Calculations on tetragonal CoPt₂Si₆ [I4/mmm] with SevenNet-l3i5 (machine-learned potential) yield an atomic volume of 14.8 A^3/atom.
Calculations on monoclinic Sc₃In₂GaN₆ [C2/m] with LDA yield a harmonic average of the effective mass of holes over crystal directions of 0.593 m_0.
Calculations on Fe3NiB2 [Fmm2] with GGA-PBEsol yield an atomic volume of 8.7 A^3/atom.
Calculations on In4GaAl2P7 [R3m] with LDA yield an atomic volume of 22.9 A^3/atom.
With r²SCAN, we obtain for Pb2TiSnO6 [P4/mmm] a computed minimum direct band gap of 2.191 eV.
Calculations on orthorhombic NaLiCrO₄ [Cmcm] (shear strain of +2.25% between the [001] and [100] directions) with GGA-PBEsol yield an average nearest-neighbor distance of 1.791 Å, a shortest Li–X distance (X in the first shell) of 1.973 Å and a longest Li bond length in the first coordination shell of 2.057 Å.
With SevenNet-0 (machine-learned potential), we obtain for Pt4Ni4GeSi7 [Pm] (-1.2% biaxial strain in the (001) plane) an atomic volume of 13.9 A^3/atom.
Calculations on trigonal Ga₄TeSeS₂ [P3m1] with LDA (remark: doubtful: the gap is so narrow that the bands may be crossed or inverted) yield a computed energy band gap of 0.09 eV.
With GGA-PBEsol, we obtain for monoclinic Pd₃Zn₃SnGe [Pm] (+3.6% (001) biaxial strain, out-of-plane dimension fixed) a density of states within about 0.2 eV of the Fermi energy of 0.316 states/eV per atom, a strain-induced change in total energy of 30.18 meV/atom and an average in-plane stress (σ_xx + σ_yy)/2 (tensile > 0) of 8.033 GPa.
With GGA-PBE, we obtain for tetragonal Y₅Pd₂Bi [I4/mcm] an atomic volume of 26.5 A^3/atom.
Calculations on cubic TiGe [F4̄3m] with HSE (remark: doubtful: the step to a band edge, which was taken from another method's bands, may not hold here) yield a computed minimum direct band gap of 0.736 eV.
With r²SCAN, we obtain for L12 Ag₃Au [Pm3̄m] an atomic volume of 17.3 A^3/atom.
Calculations on HfTe2 [P-3m1] with MS2 yield a computed energy band gap of 0.00 eV.
Calculations on hexagonal Mg₂Pt₃O₈ [P6₃mc] with GGA-PBEsol yield a ΔH_f of -1.25 eV atom⁻¹.
With TPSS, we obtain for CuPt-ordered InAs₀.₅Sb₀.₅ (remark: doubtful: it includes the strain energy of another functional's geometry) a ΔH_f of -0.11 eV atom⁻¹.
With GGA-PBEsol, we obtain for monoclinic Na₆LiAgS₄ [C2/m] (ε_biax = -1% in the (010) plane) a strain-induced change in total energy of 0.833 meV/atom and an average in-plane stress (σ_xx + σ_yy)/2 (tensile > 0) of -0.539 GPa.